Computed values

r2SCAN+rVV10 run on SrLaSe₂ (space group P4/mmm) finished: lightness (L*) = 38, color coordinate a* = 16, CIE b* = 5, C* = 17
r2SCAN run on Ni₄As (space group I4/m) finished: lightness (L*) = 79, color coordinate a* = 1, CIE b* = 7, C* = 7